DFT results

According to DFT (r2SCAN), Ca3Rh4Ga4 [#217] has a Ga-site V_zz of -9.01 ×10²¹ V/m², an electric field gradient asymmetry η at the gallium nucleus of 0.00, an unsigned quadrupole coupling constant (QCC) of Ga of 37.3 MHz and a highest-frequency Ga NQR line of 18.6 MHz.
According to r2SCAN+rVV10 shifted to the HSE06 gap, LiNpSn2Cl8 [#2] has a RI at 589 nm (vibration direction 49° from b) of 1.92, a principal refractive index at 589 nm (35° from a) of 1.95 and a n(589 nm) at 31° from c of 2.00.